First-principles data

At the DFT-HSE06 level, ordered In$_{0.25}$Ga$_{0.75}$P [Pm] shows a shortest In–X distance (X in the first shell) of 2.494 angstrom and a longest center-to-vertex distance in the In coordination polyhedron of 2.535 angstrom.
According to DFT-r2SCAN, CdInGaSe$_2$Te$_2$ [C2] has a shortest In–X distance (X in the first shell) of 2.625 angstrom and a longest center-to-vertex distance in the In coordination polyhedron of 2.800 angstrom.